Calculated properties

trigonal Y3ScC2Te2 (space group P3m1); GGA-PBEsol; intrinsic resistivity at 300 K: 65 μΩ·cm
tetragonal ordered Sr1.5Ca0.5Mg (space group P4/mmm), at the lattice parameters of Ba3CaMg2; r²SCAN; intrinsic resistivity at 300 K: 24 μΩ·cm
tetragonal VZn3Cu2 (space group P4/mmm); r²SCAN; intrinsic resistivity at 300 K: 11 μΩ·cm
tetragonal PtCdAg2 (space group P4mm); GGA-PBEsol (remark: doubtful); intrinsic resistivity at 300 K: 4 μΩ·cm
rhombohedral AgPdSn (space group R-3m); GGA-PBEsol; intrinsic resistivity at 300 K: 13 μΩ·cm
trigonal TiVW (space group P3m1); r²SCAN; intrinsic resistivity at 300 K: 30 μΩ·cm
trigonal Co2AlGe2 (space group P-3m1); GGA-PBEsol; intrinsic resistivity at 300 K: 12 μΩ·cm
tetragonal ZrCu6Al (space group P4/mmm), at the lattice parameters of ZrNi6Al; r²SCAN; intrinsic resistivity at 300 K: 30 μΩ·cm